First-principles data

TaO2 in I41/amd
functional: WC
remark: doubtful: it includes the strain energy of another functional's geometry
E − E_rutile: 4.36 meV per atom

BiO₂ (bismuth tetroxide) in Fm-3m
functional: rSCAN
remark: doubtful: it includes the strain energy of another functional's geometry
E − E_rutile: 76.45 meV per atom